K2CaNpTe4 [P2/m] | r²SCAN+rVV10 | electron DOS effective mass 7.9 mₑ | effective density of states for electrons at T = 300 K 5.6e+20 cm⁻³ | energy separation to the next conduction band of the same spin 0.00 eV | hole mass 1.1 mₑ | effective hole mass for density of states calculations 1.5 mₑ | Nv at 300 K 4.5e+19 cm⁻³
Y3NCl6 [P-1] | r²SCAN | electron DOS effective mass 4.5 mₑ | effective density of states for electrons at T = 300 K 2.4e+20 cm⁻³ | energy distance from the lowest conduction band to the next 0.02 eV | hole mass 6.0 mₑ | effective hole mass for density of states calculations 6.5 mₑ | Nv at 300 K 4.2e+20 cm⁻³
Br5ClSr3 [P2/m, no. 10] | r²SCAN+rVV10 | electron DOS effective mass 0.38 mₑ | effective density of states for electrons at T = 300 K 5.9e+18 cm⁻³ | energy distance from the lowest conduction band to the next 0.27 eV | hole mass 2.4 mₑ | effective hole mass for density of states calculations 2.2 mₑ | Nv at 300 K 8.3e+19 cm⁻³
LiO4Tl2V [Cmc21, no. 36] | r²SCAN | electron DOS effective mass 2.6 mₑ | effective density of states for electrons at T = 300 K 1e+20 cm⁻³ | energy distance from the lowest conduction band to the next 0.12 eV | hole mass 2.3 mₑ | effective hole mass for density of states calculations 5.7 mₑ | Nv at 300 K 3.5e+20 cm⁻³
BaBr4 [P-1, no. 2] | r²SCAN+rVV10 | electron DOS effective mass 6.9 mₑ | effective density of states for electrons at T = 300 K 4.6e+20 cm⁻³ | energy distance from the lowest conduction band to the next 0.01 eV | hole mass 1.7 mₑ | effective hole mass for density of states calculations 2.4 mₑ | Nv at 300 K 9.6e+19 cm⁻³
As2Se3 [R-3m, no. 166] | r²SCAN+rVV10 | electron DOS effective mass 0.22 mₑ | effective density of states for electrons at T = 300 K 2.6e+18 cm⁻³ | energy distance from the lowest conduction band to the next 0.29 eV | hole mass 0.36 mₑ | effective hole mass for density of states calculations 1.7 mₑ | Nv at 300 K 5.5e+19 cm⁻³
Ra2Ag5CmS6 [C2/m, no. 12] | r²SCAN | electron DOS effective mass 0.34 mₑ | effective density of states for electrons at T = 300 K 5e+18 cm⁻³ | energy separation to the next conduction band of the same spin 0.46 eV | hole mass 1.0 mₑ | effective hole mass for density of states calculations 1.1 mₑ | Nv at 300 K 2.9e+19 cm⁻³
CrCu2GaO4 [P-3m1, no. 164] | r²SCAN+U | electron DOS effective mass 0.62 mₑ | effective density of states for electrons at T = 300 K 1.2e+19 cm⁻³ | energy separation to the next conduction band of the same spin 0.67 eV | hole mass 3.7 mₑ | effective hole mass for density of states calculations 11 mₑ | Nv at 300 K 8.7e+20 cm⁻³
Fe9O24Ti7 [P1, no. 1] | r²SCAN+U | electron DOS effective mass 14 mₑ | effective density of states for electrons at T = 300 K 1.3e+21 cm⁻³ | energy separation to the next conduction band of the same spin 0.05 eV | absolute energy difference between the majority- and minority-spin conduction band edges 0.46 eV | hole mass 32 mₑ | effective hole mass for density of states calculations 9.0 mₑ
Ag3Cl8CuNa3 [C2/m, no. 12] | r²SCAN | electron DOS effective mass 15 mₑ | effective density of states for electrons at T = 300 K 1.4e+21 cm⁻³ | energy separation to the next conduction band of the same spin 2.66 eV | hole mass 2.5 mₑ | effective hole mass for density of states calculations 3.8 mₑ | Nv at 300 K 1.9e+20 cm⁻³
BaIn2O7Zn3 [P63mc, no. 186] | r²SCAN | electron DOS effective mass 0.22 mₑ | effective density of states for electrons at T = 300 K 2.6e+18 cm⁻³ | energy distance from the lowest conduction band to the next 2.12 eV | hole mass 2.8 mₑ | effective hole mass for density of states calculations 6.7 mₑ | Nv at 300 K 4.4e+20 cm⁻³
RuTe4W2 [P1, no. 1] | r²SCAN+rVV10 | electron DOS effective mass 2.1 mₑ | effective density of states for electrons at T = 300 K 7.7e+19 cm⁻³ | energy distance from the lowest conduction band to the next 0.29 eV | hole mass 0.93 mₑ | effective hole mass for density of states calculations 1.9 mₑ | Nv at 300 K 6.5e+19 cm⁻³
C15H19NO2S [P-1, no. 2] | r²SCAN+rVV10 | electron DOS effective mass 11 mₑ | effective density of states for electrons at T = 300 K 8.6e+20 cm⁻³ | energy distance from the lowest conduction band to the next 0.01 eV | hole mass 19 mₑ | effective hole mass for density of states calculations 10 mₑ | Nv at 300 K 8.3e+20 cm⁻³
CsI6K5 [C2/m, no. 12] | r²SCAN+rVV10 | electron DOS effective mass 0.34 mₑ | effective density of states for electrons at T = 300 K 5e+18 cm⁻³ | energy distance from the lowest conduction band to the next 1.25 eV | hole mass 2.5 mₑ | effective hole mass for density of states calculations 3.3 mₑ | Nv at 300 K 1.5e+20 cm⁻³
ErN6TbW2 [C2/c, no. 15] | r²SCAN | electron DOS effective mass 2.7 mₑ | effective density of states for electrons at T = 300 K 1.1e+20 cm⁻³ | energy distance from the lowest conduction band to the next 0.00 eV | hole mass 0.97 mₑ | effective hole mass for density of states calculations 1.2 mₑ | Nv at 300 K 3.4e+19 cm⁻³
SrMgSi [P63/mmc] | r²SCAN | electron DOS effective mass 0.81 mₑ | effective density of states for electrons at T = 300 K 1.8e+19 cm⁻³ | energy distance from the lowest conduction band to the next 0.48 eV | hole mass 0.19 mₑ | effective hole mass for density of states calculations 0.47 mₑ | Nv at 300 K 8e+18 cm⁻³